GGA-PBEsol gives T-YNbO4 (+1% biaxial strain in the (001) plane) an electron band mass of 2.06 m0.
r2SCAN+D3(BJ) gives C4H6N4O3Se2 (#2) (at 1 GPa) an electron band mass of 2.37 m0.
GGA-PBEsol predicts that K6OSe2 (#164) has an electron band mass of 0.29 m0.
mTASK gives AgHg2AlS4 (#121) an electron band mass of 0.21 m0.